DFT results

[r2SCAN+U] V₂Mn₂BaO₈ (I4₁/acd): magnetic moment = 0.00 μB/atom
[r2SCAN] UCrAgS₄ (Imma): magnetic moment = 0.71 μB/atom
[r2SCAN] V2CrRu (Fm-3m): magnetic moment = 0.00 μB/atom
[r2SCAN] ZnCs₃F₆ (C2/m): magnetic moment = 0.10 μB/atom
[r2SCAN] FePdPtZn (I-4m2): magnetic moment = 0.96 μB/atom
[r2SCAN+U] Ba3FeSn2O9 (P-3m1): magnetic moment = 0.27 μB/atom
[r2SCAN+U] FeLi₇O₅F (P1): magnetic moment = 0.00 μB/atom
[r2SCAN] Rb2K3TeO6 (C2/m): magnetic moment = 0.08 μB/atom
[r2SCAN] Sc15Si9C (P63mc): magnetic moment = 0.00 μB/atom
[r2SCAN] Cu₃Mn₄Sc₂C₃ (C2/c): magnetic moment = 0.00 μB/atom
[r2SCAN] FeMnTa₂ (P4/mmm): magnetic moment = 0.22 μB/atom
[r2SCAN+U] PaCo₃O₆ (P1̄): magnetic moment = 0.40 μB/atom